crystal & symmetry & case & theory & remark & formation energy per atom [eV atom⁻¹] \\
\hline
KTl₃I₄ & Cmmm, #65 & - & r2SCAN-L & - & -1.1 \\
Ba₆InBiSb & P6̄, #174 & - & GGA-PBEsol & - & -0.7 \\
TiTaPt2AlCu3 & Pmm2 & - & r2SCAN meta-GGA & - & -0.4 \\
ordered Cd₀.₃₇₅Zn₀.₆₂₅Te & R3m, #160 & - & BEEF-vdW & doubtful: it includes the strain energy of another functional's geometry & -0.4 \\
Zr3TiSb2As2 & P-3m1 & P3m1 order with 5% unlike pairs & HSE06 hybrid DFT & doubtful: it includes the strain energy of another functional's geometry & -1.1 \\
Ni2PdCuSn4 & P-3m1 & - & SCAN+rVV10 & doubtful: it includes the strain energy of another functional's geometry & -0.3 \\
Cs₂CuTe₂ & C2/m, #12 & - & HSE06 hybrid DFT & doubtful: it includes the strain energy of another functional's geometry & -0.7 \\
Ba4IrS6 & R-3c & - & DFT-LDA & doubtful: it includes the strain energy of another functional's geometry & -1.8 \\
Nb₂W₄Mo₃ & P3̄m1, #164 & - & HSE06 hybrid DFT & doubtful: it includes the strain energy of another functional's geometry & -0.1 \\
Ba₂TiSTe₂Se & Immm, #71 & - & PET-MAD-S 1.6 (machine-learned potential) & - & -1.9 \\
Pd3Ni3Ag2AuIn6 & R3 & - & vdW-DF2 & doubtful: it includes the strain energy of another functional's geometry & 0.0 \\
Mg₃La₂LuN₃O₃ & C2/m, #12 & - & HSE06 hybrid DFT & - & -2.0 \\
Mg₄SnS₂Se₃ & R3̄m, #166 & - & r2SCAN meta-GGA & - & -1.3 \\
Fe₃Ni₂ & P4/mmm, #123 & - & rev-vdW-DF2 & doubtful: it includes the strain energy of another functional's geometry & 0.0 \\
ScNi₂B₂C & I4/mmm, #139 & - & r2SCAN meta-GGA & - & -0.6 \\
Zn₃PbTe₄ & Pm3̄m, #221 & - & MACE-MPA-0 (machine-learned potential) & - & -0.2 \\